{"compound": "Ru2O2F5", "space_group": "P-1", "method": "r²SCAN", "magnetic moment [μB/atom]": 0.00}